When the (0001) surface of akimotoite (MgSiO3) (R-3) (18.3 Å film) is calculated with PBE+D3(BJ), the ionization potential is 5.30 eV.